Calculated properties

We ran SevenNet-0 (machine-learned potential) on CsLiMnTe2 (I-4m2) (+1.6% biaxial strain in the (001) plane, other dimensions held) (remark: not the ground state) and found that its energy relative to the unstrained cell is 2.652 meV/atom and its mean in-plane stress, positive in tension is 0.770 GPa.